Computed values

Ca2TiMoO6 (P2_1/c) was studied in hybrid DFT (HSE06), where its theoretical bandgap equals 1.15 eV.
WMo2Te6 (P3m1) was studied in r²SCAN+rVV10, where its energy separation between the two highest valence bands equals 0.08 eV.
Within r²SCAN+rVV10, Eu2CdAs2 (Cmc2_1) is found to have a mean Eu Bader volume of 21.7 Å³, a mean Cd Bader volume of 21.7 Å³ and a mean As Bader volume of 34.0 Å³.
Zr2IrAl3 (R-3m) was studied in DFT (r2SCAN), where its Bader partial charge averaged over Zr sites equals 1.27 e, its Bader partial charge averaged over Ir sites equals -4.12 e and its Bader partial charge averaged over Al sites equals 0.53 e.